Calculated properties

An Au dopant on a Si site in Zn2SiO4-V (substitution level 1/4) was studied in WC, where its net spin magnetisation per cell equals 0.991 μ_B and its largest atomic spin magnetic moment equals 0.259 μ_B.
A Zn dopant on an In site (site 1 of 3) in YSc2In3N6 [Pmm2] (substitution level 1/6) was studied in DFT (PBEsol), where its energy of substitution equals 1.1 eV.
The (100) surface of CaPtAl [P4/nmm] (6.3 Å film) was studied in MS0 (remark: doubtful), where its average DOS within approximately ±0.2 eV of the Fermi level equals 0.430 states/eV per atom.
Within WC, a Pd dopant on a Ti site in TiS2 [I4_1/amd] (substitution level 1/8) is found to have a calculated ε(lowest unoccupied) − ε(highest occupied) of 0.000 eV.
Within HISS, a (10-11) slab of Zr2N2Se [P6_3/mmc] (thickness t = 12.2 Å) is found to have a VBM depth below vacuum of 6.4 eV.
Within DFT (PBEsol), a (11-20) slab of HgP2 [P6_3/mmc] (thickness t = 8.2 Å) (remark: doubtful) is found to have an average DOS within approximately ±0.2 eV of the Fermi level of 0.219 states/eV per atom.
A (010) slab of anticotunnite Mg2Si (thickness t = 10.4 Å) was studied in DFT-LDA (remark: doubtful: it includes the strain energy of another functional's geometry), where its surface energy γ equals 1.0 J/m^2.
An In dopant on a Mg site in MgTiZn [P4/nmm] (substitution level 1/8) was studied in hybrid DFT (HSE06), where its average DOS within approximately ±0.4 eV of the Fermi level equals 0.529 states/eV per atom.
Within DFT (PBEsol), Y5Sc3C2N2S4 [Cm] is found to have a mean atomic volume of 17 A^3/atom.
Within DFT (r2SCAN), Ag2Al2STe3 [C2] is found to have a volumetric mass density of 5.071 g/cm3, an average nearest-neighbour interatomic distance of 2.486 Å, a lattice parameter a of 12.99 Å, a b-axis lattice constant of 6.276 Å, a unit cell dimension c of 6.152 Å and a conventional unit cell angle β of 116.7 degrees.
Within hybrid DFT (HSE06), ZrMo4 [I4/m] is found to have a calculated energy band gap of 0.0 eV.
A neutral In vacancy (site 1 of 8) in a sheet of In8TeS2Se5 (32-atom cell) was studied in r2SCAN+D3(BJ)-ATM, where its calculated widest band gap in the vicinity of the Fermi level equals 0.816 eV and its calculated ε(lowest unoccupied) − ε(highest occupied) equals 0.000 eV.